Simulation summary

* pyrochlore La2Sn2O7, +3% [110] uniaxial strain: r2SCAN theoretical band gap 3.3 eV; vs measured: unstrained La2Sn2O7 (pyrochlore, Fd-3m): band gap 4.3 eV
* Pt2AuAl (P4/mmm, no. 123): LDA theoretical band gap 0.0 eV
* Cu2ZnSiS4 (Pmn21), +1.5% uniaxial strain along [010]: r²SCAN0 theoretical band gap 3.7 eV; vs measured: unstrained Cu2ZnSiS4 (wurtz-stannite, Pmn21): band gap 2.99 eV (indirect, E perpendicular to c, extrapolated to 0 K)
* MgAc2O4 (I4/mmm): sX-LDA theoretical band gap 3.6 eV
* VRh (Cmmm), -2.25% uniaxial strain along [010]: WC theoretical band gap 0.0 eV
* Ga3AsTe3 (R3m, no. 160), P = 1.5 GPa: HSE06 theoretical band gap 0.0 eV
* YbCo2Ga2 (I4/mmm, no. 139), ε_biax = -2% in the (001) plane: mBEEF (remark: 4f levels left out) theoretical band gap 0.0 eV
* Zr2Ti2CN3 (R3m): r2SCAN theoretical band gap 0.0 eV
* NaP3O8 (C2/m), -3% uniaxial strain along [001]: GW (G0W0@HSE06) theoretical band gap 8.7 eV
* Bi2Te3-type In2Te3 (R-3m, no. 166), P = 1 GPa: HISS+SOC theoretical band gap 0.0 eV; vs measured: In2Te3 (F-43m) at ambient pressure: band gap 1.0 eV (298 K)
* La2Zn5Ga3 (P-4m2): HSE06 theoretical band gap 0.0 eV
* CuGeF4 (C2/c, no. 15): HSE06 theoretical band gap 2.8 eV